First-principles data

LiYS$_{2}$ (I$\bar{4}$2d, no. 122) was studied in PET-OMat-S (machine-learned potential), where its Voigt–Reuss–Hill shear modulus equals 7.12 GPa, its modulus of elasticity (Hill average) equals 19.88 GPa, its elastic constant C$_{11}$ equals 33.16 GPa, its elastic constant C$_{12}$ equals 30.28 GPa, its elastic constant C$_{13}$ equals 28.82 GPa and its elastic constant C$_{33}$ equals 49.57 GPa.
Within Stillinger-Weber (force field), Cd$_{5}$HgTe$_{6}$ (P31m, no. 157) is found to have a Voigt–Reuss–Hill shear modulus of 18.95 GPa, a modulus of elasticity (Hill average) of 49.51 GPa, a highest Γ-point phonon frequency of the simulation cell of 201.3 1/cm, an alloy formation enthalpy from the P63mc parent compounds CdTe and HgTe of 0.009 meV/atom, a Poisson's ratio from the Hill-averaged bulk and shear moduli of 0.306 and a polycrystalline longitudinal sound velocity of 3.300 km s⁻¹.
Within PET-OMAD-S (machine-learned potential), TiNb$_{2}$B$_{6}$ (R$\bar{3}$m, no. 166) is found to have a Voigt–Reuss–Hill shear modulus of 206.8 GPa, a modulus of elasticity (Hill average) of 480.5 GPa, an elastic constant C$_{11}$ of 552.9 GPa, an elastic constant C$_{12}$ of 66.71 GPa, an elastic constant C$_{13}$ of 139.2 GPa and an elastic constant C$_{33}$ of 355.1 GPa.
La$_{2}$YLuO$_{6}$ (P$\bar{6}$m2, no. 187) was studied in SevenNet-l3i5+D3(BJ) (machine-learned potential), where its Voigt–Reuss–Hill shear modulus equals 34.57 GPa, its modulus of elasticity (Hill average) equals 92.93 GPa, its elastic constant C$_{11}$ equals 128.2 GPa, its elastic constant C$_{12}$ equals 87.95 GPa, its elastic constant C$_{13}$ equals 43.70 GPa and its elastic constant C$_{33}$ equals 318.2 GPa.
Within PBEsol, alpha-cadmium sulphate (Pmn2$_{1}$, no. 31) is found to have a Voigt–Reuss–Hill shear modulus of 26.36 GPa, a modulus of elasticity (Hill average) of 69.14 GPa, a Poisson's ratio from the Hill-averaged bulk and shear moduli of 0.311, a polycrystalline longitudinal sound velocity of 4.529 km s⁻¹ and a polycrystalline transverse sound velocity of 2.370 km s⁻¹.
Within HSE12s, MgCuAl (I4mm, no. 107) is found to have a Voigt–Reuss–Hill shear modulus of 27.35 GPa, a modulus of elasticity (Hill average) of 72.71 GPa, an elastic constant C$_{11}$ of 94.84 GPa, an elastic constant C$_{12}$ of 57.45 GPa, an elastic constant C$_{13}$ of 63.37 GPa and an elastic constant C$_{33}$ of 81.19 GPa.
Within PET-OMAD-S+D3(BJ) (machine-learned potential), Hf$_{2}$Se$_{4}$Br$_{3}$Cl (P1, no. 1) is found to have a Voigt–Reuss–Hill shear modulus of 18.85 GPa, a modulus of elasticity (Hill average) of 47.02 GPa, a highest Γ-point phonon frequency of the simulation cell of 310.1 1/cm, an alloy formation enthalpy from the P$\bar{1}$ parent compounds HfSe$_{2}$Cl$_{2}$ and HfSe$_{2}$Br$_{2}$ of 1.782 meV/atom and a Poisson's ratio from the Hill-averaged bulk and shear moduli of 0.247.
Within MACE-MPA-0 (machine-learned potential), Rb$_{4}$ZnP$_{2}$ (R$\bar{3}$m, no. 166) is found to have a Voigt–Reuss–Hill shear modulus of 6.38 GPa, a modulus of elasticity (Hill average) of 16.81 GPa, an elastic constant C$_{11}$ of 25.58 GPa, an elastic constant C$_{12}$ of 10.73 GPa, an elastic constant C$_{13}$ of 7.46 GPa and an elastic constant C$_{33}$ of 36.63 GPa.
MoSn$_{2}$S$_{6}$ (R$\bar{3}$, no. 148) was studied in r²SCAN+rVV10, where its Voigt–Reuss–Hill shear modulus equals 25.46 GPa, its modulus of elasticity (Hill average) equals 62.84 GPa, its elastic constant C$_{11}$ equals 144.0 GPa, its elastic constant C$_{12}$ equals 37.92 GPa, its elastic constant C$_{13}$ equals 14.73 GPa and its elastic constant C$_{33}$ equals 31.22 GPa.
FrK2I2Br (Cm) was studied in PBEsol, where its Voigt–Reuss–Hill shear modulus equals 5.73 GPa, its modulus of elasticity (Hill average) equals 14.77 GPa, its Poisson's ratio from the Hill-averaged bulk and shear moduli equals 0.288, its polycrystalline longitudinal sound velocity equals 2.219 km s⁻¹ and its polycrystalline transverse sound velocity equals 1.211 km s⁻¹.
Within PET-OMAD-S (machine-learned potential), Cs$_{2}$LiRhCl$_{6}$ (P$\bar{3}$m1, no. 164) is found to have a Voigt–Reuss–Hill shear modulus of 6.83 GPa, a modulus of elasticity (Hill average) of 17.50 GPa, an elastic constant C$_{11}$ of 28.76 GPa, an elastic constant C$_{12}$ of 8.85 GPa, an elastic constant C$_{13}$ of 3.20 GPa and an elastic constant C$_{33}$ of 31.45 GPa.
FrCsRb$_{2}$Pt$_{2}$H$_{4}$ (Amm2, no. 38) was studied in PET-MAD-S 1.6 (machine-learned potential), where its Voigt–Reuss–Hill shear modulus equals 6.00 GPa, its modulus of elasticity (Hill average) equals 15.98 GPa, its highest Γ-point phonon frequency of the simulation cell equals 2026 1/cm, its alloy formation enthalpy from the Amm2 parent compounds Fr$_{3}$CsPt$_{2}$H$_{4}$ and CsRb$_{3}$Pt$_{2}$H$_{4}$ equals 6.497 meV/atom, its Poisson's ratio from the Hill-averaged bulk and shear moduli equals 0.331 and its polycrystalline longitudinal sound velocity equals 1.985 km s⁻¹.
Within PBEsol+D3(BJ), LiSi2P3 (Imm2) is found to have a Voigt–Reuss–Hill shear modulus of 29.39 GPa, a modulus of elasticity (Hill average) of 77.65 GPa, a Poisson's ratio from the Hill-averaged bulk and shear moduli of 0.321, a polycrystalline longitudinal sound velocity of 6.878 km s⁻¹, a polycrystalline transverse sound velocity of 3.532 km s⁻¹ and an elastic Debye temperature θ$_{D}$ of 446.7 K.
Within PET-OMat-S (machine-learned potential), InB$_{3}$P$_{2}$Sb$_{2}$ (P3m1, no. 156) is found to have a Voigt–Reuss–Hill shear modulus of 59.83 GPa, a modulus of elasticity (Hill average) of 146.6 GPa, an elastic constant C$_{11}$ of 159.1 GPa, an elastic constant C$_{12}$ of 45.85 GPa, an elastic constant C$_{13}$ of 42.85 GPa and an elastic constant C$_{33}$ of 228.6 GPa.
Cs2RbKI4 (Cmmm) was studied in PBEsol, where its Voigt–Reuss–Hill shear modulus equals 4.87 GPa, its modulus of elasticity (Hill average) equals 12.67 GPa, its highest Γ-point phonon frequency of the simulation cell equals 88.26 1/cm, its alloy formation enthalpy from the Cmmm parent compounds Rb$_{3}$KI$_{4}$ and Cs$_{3}$KI$_{4}$ equals 9.313 meV/atom, its Poisson's ratio from the Hill-averaged bulk and shear moduli equals 0.302 and its polycrystalline longitudinal sound velocity equals 2.173 km s⁻¹.
Ga$_{4}$AlP$_{5}$ (I$\bar{4}$m2, no. 119) was studied in GFN1-xTB (tight binding), where its Voigt–Reuss–Hill shear modulus equals 38.71 GPa, its modulus of elasticity (Hill average) equals 97.80 GPa, its elastic constant C$_{11}$ equals 127.6 GPa, its elastic constant C$_{12}$ equals 28.50 GPa, its elastic constant C$_{13}$ equals 51.06 GPa and its elastic constant C$_{33}$ equals 103.7 GPa.
Na$_{3}$Au$_{2}$I (P4/mmm, no. 123) was studied in SevenNet-0 (machine-learned potential), where its Voigt–Reuss–Hill shear modulus equals 9.01 GPa, its modulus of elasticity (Hill average) equals 23.90 GPa, its elastic constant C$_{11}$ equals 43.42 GPa, its elastic constant C$_{12}$ equals 11.65 GPa, its elastic constant C$_{13}$ equals 14.37 GPa and its elastic constant C$_{33}$ equals 37.84 GPa.
Within PBEsol, KAlC2O6 (R-3) is found to have a Voigt–Reuss–Hill shear modulus of 37.44 GPa, a modulus of elasticity (Hill average) of 94.19 GPa, an elastic constant C$_{11}$ of 195.0 GPa, an elastic constant C$_{12}$ of 36.79 GPa and an elastic constant C$_{13}$ of 37.75 GPa.
Within SevenNet-0 (machine-learned potential), TiHf$_{2}$Ge$_{6}$ (C222, no. 21) is found to have a Voigt–Reuss–Hill shear modulus of 42.46 GPa, a modulus of elasticity (Hill average) of 111.9 GPa, a highest Γ-point phonon frequency of the simulation cell of 219.0 1/cm, a Poisson's ratio from the Hill-averaged bulk and shear moduli of 0.317, a polycrystalline longitudinal sound velocity of 4.195 km s⁻¹ and a polycrystalline transverse sound velocity of 2.170 km s⁻¹.
Within PET-OMat-S (machine-learned potential), ZrTa$_{3}$Zn$_{2}$ (Fmm2, no. 42) is found to have a Voigt–Reuss–Hill shear modulus of 65.45 GPa, a modulus of elasticity (Hill average) of 172.1 GPa, a Poisson's ratio from the Hill-averaged bulk and shear moduli of 0.314, a polycrystalline longitudinal sound velocity of 4.481 km s⁻¹, a polycrystalline transverse sound velocity of 2.332 km s⁻¹ and an elastic Debye temperature θ$_{D}$ of 298.7 K.
Within r²SCAN, Pb$_{3}$Zn$_{2}$S$_{2}$Te$_{3}$ (Cm, no. 8) is found to have a Voigt–Reuss–Hill shear modulus of 10.94 GPa, a modulus of elasticity (Hill average) of 28.35 GPa, a Poisson's ratio from the Hill-averaged bulk and shear moduli of 0.296, a polycrystalline longitudinal sound velocity of 2.437 km s⁻¹, a polycrystalline transverse sound velocity of 1.313 km s⁻¹ and an elastic Debye temperature θ$_{D}$ of 138.4 K.
In$_{5}$PAsSb$_{3}$ (R3m, no. 160) was studied in PET-OMat-S (machine-learned potential), where its Voigt–Reuss–Hill shear modulus equals 20.36 GPa, its modulus of elasticity (Hill average) equals 52.54 GPa, its elastic constant C$_{11}$ equals 72.88 GPa, its elastic constant C$_{12}$ equals 28.83 GPa, its elastic constant C$_{13}$ equals 22.50 GPa and its elastic constant C$_{33}$ equals 82.48 GPa.
Zn$_{2}$Cd$_{2}$STe$_{3}$ (C2, no. 5) was studied in Stillinger-Weber (force field), where its Voigt–Reuss–Hill shear modulus equals 24.68 GPa, its modulus of elasticity (Hill average) equals 64.73 GPa, its highest Γ-point phonon frequency of the simulation cell equals 411.2 1/cm, its alloy formation enthalpy from the I$\bar{4}$2m parent compounds Zn$_{4}$STe$_{3}$ and Cd$_{4}$STe$_{3}$ equals 7.809 meV/atom, its Poisson's ratio from the Hill-averaged bulk and shear moduli equals 0.311 and its polycrystalline longitudinal sound velocity equals 4.015 km s⁻¹.
TaMoCo$_{6}$ (P4/mmm, no. 123) was studied in EAM (force field), where its Voigt–Reuss–Hill shear modulus equals 54.90 GPa, its modulus of elasticity (Hill average) equals 150.0 GPa, its elastic constant C$_{11}$ equals 216.2 GPa, its elastic constant C$_{12}$ equals 171.0 GPa, its elastic constant C$_{13}$ equals 175.2 GPa and its elastic constant C$_{33}$ equals 203.0 GPa.